Calculated properties

Ge2Te in Cmcm, no. 63 (in the Si2Te lattice) was studied in mBEEF, where its density of states within about 0.2 eV of the Fermi level equals 0.118 states/eV per atom.
Within r²SCAN, C7H5BrSe2 in P2_1, no. 4 is found to have a hole mass (harmonic mean over directions) of 1.867 m_e.
Within r²SCAN+D3(BJ), Mg2Al2Se5 in P-3m1, no. 164 is found to have an electron effective mass of 0.21 m_e.
Within r²SCAN, Ti2Co3NiAl10 in Amm2, no. 38 (under uniaxial strain of +1.6% in the [010] direction, other dimensions fixed) is found to have a mean distance to the nearest neighbour of 2.480 Å, a shortest distance from Al to its first shell of neighbours of 2.388 Å and a longest distance from Al to its first shell of neighbours of 2.986 Å.
C14H10N4O4 in P-1, no. 2 was studied in r²SCAN+D3(BJ), where its calculated band gap equals 2.90 eV.
Within HSE, CsKIn2Pb2 in P4mm (remark: doubtful: it includes the strain energy of another functional's geometry) is found to have a formation energy of -0.24 eV/atom.
Within SevenNet-l3i5 (machine-learned potential), Pb2TiBiSe6 in R-3, no. 148 ((0001) plane strained biaxially by -3%) is found to have a volume of 27.7 Å³/atom.
AcInOSe2 in P4/nmm, no. 129 was studied in HSE, where its calculated band gap equals 1.91 eV.
YPd2Zn in Pmma was studied in GGA-PBEsol, where its volume equals 18.3 Å³/atom.
Within OFR2, PbMg4S3Se2 in Imm2, no. 44 (in the PbCd4S3Se2 lattice) is found to have a calculated band gap of 1.78 eV.
LiSnCl3 in Pm, no. 6 was studied in SevenNet-l3i5 (machine-learned potential) (remark: without LO-TO splitting), where its highest zone-center phonon equals 323 cm-1.
VMnCo4Ga2 in R3m, no. 160 (R3m-type order, 25% pairs of dissimilar atoms) was studied in GGA-PBEsol, where its density equals 8.745 g/cm³, its mean distance to the nearest neighbour equals 2.416 Å, its lattice constant a equals 4.010 Å and its lattice constant c equals 39.36 Å.
Within HSE, Co3CuIn4 in P3m1, no. 156 is found to have a magnetic moment of 0.76 μB/atom.
Within r²SCAN, Ge4Sn2S3Te3 in P3m1, no. 156 is found to have a formation energy of -0.13 eV/atom.
Within r²SCANh, C6Cl6 in P2_1/c, no. 14 is found to have a calculated band gap of 4.41 eV.
Pd2Pt2Ni3 in Cmmm, no. 65 (in the Co2Pt2Ni3 lattice) was studied in r²SCAN, where its magnetic moment equals 0.51 μB/atom.
CoAgSn6 in R-3, no. 148 was studied in PET-OMat-S (machine-learned potential) (remark: without LO-TO splitting), where its highest zone-center phonon equals 235 cm-1.
Within PET-OMat-S (machine-learned potential), W2MoAl7Co in Cm, no. 8 is found to have a shear modulus (Hill average) of 74.45 GPa, a Young's modulus (Hill average) of 191.5 GPa, a Poisson's ratio (Hill average) of 0.286, a longitudinal speed of sound in a polycrystal of 5.842 km/s, a transverse speed of sound in a polycrystal of 3.196 km/s and an elastic Debye temperature of 432.8 K.
tetragonal SrMoO3 was studied in PBEsol+DMFT, where its calculated band gap equals 0.00 eV.
Ca5Tl4Sn in P4/mmm was studied in r²SCAN, where its density equals 6.590 g/cm³, its mean distance to the nearest neighbour equals 3.324 Å and its mean distance from the Tl site to its 14 nearest neighbours equals 3.557 Å.
Pb2Zn2SSe3 in R3m, no. 160 was studied in GGA-PBEsol, where its volume equals 27.6 Å³/atom.
In7P5As2 in I-4m2, no. 119 ((100) plane strained biaxially by +4.5%) was studied in B1WC (remark: doubtful: the k-mesh, or the interpolation on it, may be too coarse), where its calculated band gap equals 0.28 eV.
GeMo2C2Sn in I-4m2, no. 119 was studied in HSE, where its formation energy equals 0.96 eV/atom.
Sn3Ge2Si7 in P3m1, no. 156 ((11-20) plane strained biaxially by +2%) was studied in r²SCAN, where its strain normal to the (11-20) plane equals -0.870 %.
gamma-MoC in P-6m2 (+1.5% biaxial strain in the (0001) plane, other dimensions held) was studied in DFT-LDA, where its density of states within about 0.2 eV of the Fermi level equals 0.216 states/eV per atom, its mean Fermi velocity equals 5.683 10⁵ m/s, its energy relative to the unstrained cell equals 11.81 meV/atom and its mean in-plane stress, positive in tension equals 12.69 GPa.
PtTiNb2S8 in P3m1 was studied in GFN1-xTB (tight binding), where its density of states within about 0.4 eV of the Fermi level equals 0.915 states/eV per atom.
Within PET-OMAD-S (machine-learned potential), CdHg3Te4 in I-42m, no. 121 (+2% biaxial strain parallel to (100), zero out-of-plane strain) is found to have an energy relative to the unstrained cell of 6.835 meV/atom and a mean in-plane stress, positive in tension of 1.553 GPa.
Within HSE, Ti2IrPtNi2Zn2 in P-4m2, no. 115 is found to have a formation energy of -0.65 eV/atom.
Ta2Mn3Al in Cmmm was studied in r²SCAN (remark: doubtful: the run may have ended in a false, metastable or unconverged electronic or spin state), where its magnetic moment equals 0.77 μB/atom.
Within MS1, Co7Ge in Pmm2, no. 25 is found to have a magnetic moment of 1.42 μB/atom.
Within GGA-PBEsol, HfTiFe3Sb2 in P1, no. 1 is found to have a formation energy of -0.44 eV/atom.
C10H24Cu2N4O8 in P-1, no. 2 (external pressure of 1 GPa) was studied in HSE06+D3(BJ) (remark: not the ground state), where its calculated band gap equals 3.34 eV.